Calculated properties

Ti2WMoC3 (space group P1), Ta substituting for Mo, 1 in 4 by r²SCAN → lattice constant a 3.050 Å, lattice constant b 5.264 Å, lattice constant c 5.268 Å, mean distance from the doped site to its 4 nearest neighbours 2.143 Å, change in volume per atom 0.620 %
Rh2NiAl (space group Fm-3m) by GGA-PBEsol → volume 13 Å³/atom
K2Ag2GeSe4 (space group Fddd, No. 70), (010) slab, 10.2 Å thick film by MS0 → electron affinity 3.4 eV
Co2Ni3 (space group I4/mmm, No. 139), (101) slab, 9.7 Å thick film by EAM (force field) → surface energy 3.0 J/m2
Lu2CAt2 (space group P-3m1, No. 164), nanosheet, number of layers: 3 by HSE06+D3 → theoretical smallest direct gap 1.766 eV
BaSr4Ca (space group P4/mmm), (110) surface, 10.0 Å film by GGA-PBEsol (remark: doubtful: the cells may differ in a second way, such as a distortion that only some of them made, so their differences needn't come from the stated change) → surface energy 0.4 J/m2
NiCuAl3, (11-20)-cut slab, thickness of about 8 Å, with substitution of the outermost Al by Mg by GGA-PBEsol → density of states within about 0.2 eV of the Fermi level 0.459 states/eV per atom
Cs2RuO2Cl4 (space group I4/mmm, No. 139), (101) slab, 11.6 Å thick film by MS-PBEl (remark: doubtful: it includes the strain energy of another functional's geometry) → surface energy 0.0 J/m2
Ag2ZnCl4 (space group I-4, No. 82), Ga_Zn, 1 out of 5 by r²SCAN → substitution energy 1.7 eV
Ag4CuIn3 (space group P3m1), neutral In vacancy (site 2 of 3), 32-atom cell by r²SCAN (remark: doubtful) → density of states within about 0.4 eV of the Fermi level 0.260 states/eV per atom
Sc3Ir2Cu (space group P4/mmm, No. 123), (110) slab, 4.4 Å thick film by HSE03+SOC (remark: doubtful: it includes the strain energy of another functional's geometry) → surface energy 1.6 J/m2
Ga4SiO8 (space group C2/m, No. 12), (001) slab, 15.1 Å thick film by r2SCAN+D3(BJ) → ionization potential 6.9 eV